Simulation summary

formula & space group & case & method & remark & result \\
\hline
Sr$_{4}$Pd$_{8}$Bi$_{3}$Sb (strontium palladium bismuth antimonide) & Fmm2 & - & r²SCAN & - & average volume per atom 24.4 Å^3/atom \\
BCRhY & P4/nmm & neutral $\mathrm{Rh_{i}}$ center, 32-atom simulation cell, with respect to the elemental phases & r²SCAN & - & energy of formation 3.11 eV \\
intermetallic FePd$_{5}$Cu$_{6}$ & Immm & - & PBEsol+DMFT & - & calculated VBM–CBM gap 0.00 eV \\
La$_{8}$Al$_{2}$Ge (lanthanum aluminum germanide) & C2/m & (0 1 0)-oriented surface, t$_{film}$ = 7.8 Å & r²SCAN+SOC & - & density of states within about 0.2 eV of the Fermi energy 1.111 states/eV per atom \\
LaPtGa2Al & Imm2 & (100) surface, 4.3 Å film & BEEF-vdW & doubtful: it includes the strain energy of another functional's geometry & E$_{surf}$ 1.23 J/m2 \\
La$_{5}$Pb$_{3}$S (lanthanum lead sulfide) & P6$_{3}$/mcm & $\mathrm{Sb_{Pb}}$ center, 1/12 substitution & r²SCAN & - & ΔE$_{sub}$ -1.04 eV \\
CMo$_{2}$Si & P$\bar{6}$m2 & (11$\bar{2}$0)-oriented surface, t$_{film}$ = 7.4 Å & HSE & - & calculated VBM–CBM gap 0.00 eV \\
chalcopyrite cadmium silicon diarsenide & I$\bar{4}$2d & $\mathrm{Mn_{Si}}$ center, 25% Mn substitution & r²SCAN & - & unit-cell edge length a 5.891 Å; unit cell dimension c 11.18 Å; mean dopant–neighbour distance over the 4 closest atoms 2.420 Å; lattice volume change on a per-atom basis 1.265 % \\